Calculated properties

rock-salt NaH, substitutional magnesium on the sodium site (Mg$_{\mathrm{Na}}$), 1/16 substitution by SCAN (remark: doubtful: it includes the strain energy of another functional's geometry) → substitution energy 1.77 eV
tetragonal ordered Zr$_{0.75}$Ti$_{0.25}$N in P4/mmm, no. 123, substitutional hafnium on the zirconium site (Hf$_{\mathrm{Zr}}$) (site 1 of 2), +0.75% (001) epitaxial strain, dopant fraction 1/12 by r²SCAN+SOC (remark: doubtful: it includes the strain energy of another functional's geometry) → substitution energy 0.09 eV
cubic Ag$_7$Li in Fm$\bar{3}$m, no. 225, substitutional gold on the silver site (Au$_{\mathrm{Ag}}$) (next to 12 Ag), 1/28 substitution by PET-OMAD-S (machine-learned potential) → substitution energy -0.15 eV
ordered Bi$_2$S$_{1.5}$Te$_{1.5}$, substitutional phosphorus on the sulfur site (P$_{\mathrm{S}}$) (3-fold site) in a sheet, 1/6 substitution by r2SCAN → substitution energy 1.95 eV
orthorhombic AlGa$_2$P$_2$Sb in Imm2, no. 44, substitutional iron on the gallium site (Fe$_{\mathrm{Ga}}$) (next to 2 P and 2 Sb), in-plane biaxial strain of -2.25%, (001)-oriented ({001} in the tetragonal setting), 1 of 10 sites doped by r2SCAN (remark: doubtful: it includes the strain energy of another functional's geometry) → substitution energy 1.31 eV
InSb, substitutional silicon on the indium site (Si$_{\mathrm{In}}$), 1/16 substitution by PBEsol (remark: doubtful) → substitution energy 0.93 eV
trigonal ordered Cd$_{0.25}$Hg$_{0.25}$Zn$_{0.5}$S in P3m1, no. 156, substitutional antimony on the zinc site (Sb$_{\mathrm{Zn}}$) (site 2 of 2), 1/8 substitution by r2SCAN → substitution energy 3.54 eV
NiFe in R-3m, Zn substituting for Ni, 1 in 16 by PBEsol → substitution energy 0.02 eV
hexagonal HgCsSb in P6$_3$/mmc, no. 194, substitutional tellurium on the antimony site (Te$_{\mathrm{Sb}}$), 1/8 substitution by PBEsol → substitution energy -0.37 eV
trigonal ordered W$_{0.75}$Mo$_{0.25}$SSe in P3m1, no. 156, substitutional bismuth on the sulfur site (Bi$_{\mathrm{S}}$) (site 3 of 4), 1/12 substitution by PBE+D3(BJ) → substitution energy 2.92 eV
cubic TiSiO$_4$ in F$\bar{4}$3m, no. 216, substitutional bismuth on the silicon site (Bi$_{\mathrm{Si}}$), 1/4 substitution by PBEsol → substitution energy 7.16 eV
orthorhombic GaB$_2$N$_3$ in Imm2, no. 44, substitutional carbon on the nitrogen site (C$_{\mathrm{N}}$) (3-fold site), 1/15 substitution by MACE-MPA-0 (machine-learned potential) → substitution energy 2.52 eV